| crystal | case | functional | remark | result |
|---|---|---|---|---|
| Cl solute at the Ru(0001)∥bcc-Ta(110) CSL interface | one impurity atom per 0.76 nm², near-coincidence match of 6:5 surface cells, in-plane rotation 19.5°, misfit accommodated by straining the tantalum 0.2% and -1.8% | RPBE | not checked against measurements; an idealized interface, with no sites tried inside the Ta | ΔE_seg for the most stable segregation site, bulk Ru substitutional reference (negative = attractive) -1.42 eV |
| Pd at the [1-100](11-21) STGB in hcp Ru (tilt axis [1-100], boundary plane (11-21)) | solute swapped for a Ru atom 0.7 Å from the plane of the boundary, one per 0.84 nm² of boundary area | r2SCAN | this method missed its lab check | solute segregation energy, referenced to a substitutional site in bulk Ru (negative values favour segregation) -0.27 eV |